1. Ga₃NPAs [Imm2], (010) facet, 3.7 Å thick film: r²SCAN E_vac − E_CBM 4.0 eV
2. Ag₂Ca [Imma], Y_{Ca} center, 1 of 8 replaced: r²SCAN DOS within ~0.4 eV of E_F 0.434 states/eV per atom
3. CaInGe [P63/mmc], neutral Ca vacancy (next to 6 Ge), 36-atom cell, from the pure elements: r²SCAN formation energy 2.6 eV
4. ordered Sn₀.₈Ge₀.₂Te [C2/m], neutral Oᵢ center, 30 atoms per supercell: SCAN calculated largest eigenvalue gap in the neighborhood of the Fermi level 0.286 eV, calculated electronic gap between occupied and empty levels 0.000 eV